{"compound": "ZrNi2Si2", "space_group": "I4/mmm", "method": "GGA-PBEsol", "electronic DOS in a window of about ±0.2 eV centered on the Fermi energy [states/eV per atom]": 0.583, "shear modulus (VRH average) [GPa]": 88.16, "polycrystalline Young's modulus (Hill) [GPa]": 228.3, "single-crystal elastic constant C11 [GPa]": 278.0, "single-crystal elastic constant C12 [GPa]": 112.5, "single-crystal elastic constant C13 [GPa]": 150.2}
{"compound": "CaAg4P2", "space_group": "Cmmm", "system": "2.5 GPa", "method": "rev-vdW-DF2", "electronic DOS in a window of about ±0.2 eV centered on the Fermi energy [states/eV per atom]": 0.253}